a free-standing (111) film of 5 cation layers cut from monoclinic (P21/c) ZrO2, with 1 × (O replaced by 2 F) on each face per 49 Å² cell by r2SCAN+rVV10 (remark: not checked against measurements) → interlayer spacing between cation layers 1 and 2 (numbered from the surface, averaged over both faces) 2.841 Å, interlayer spacing between cation layers 2 and 3 (numbered from the surface, averaged over both faces) 2.839 Å